According to r2SCAN, Mo2Ru3Cu2Rh [Amm2, No. 38] has a formation energy of 0.04 eV per atom.
According to LDA, CaHfNbIr2 [I-4m2, No. 119] (remark: doubtful: it includes the strain energy of another functional's geometry) has a formation energy of -0.55 eV per atom.